DFT results

When Sn2Ba3O7 (space group I4/mmm) is calculated with r2SCAN, the Li storage capacity down to 1.5 V is 0 mAh/g.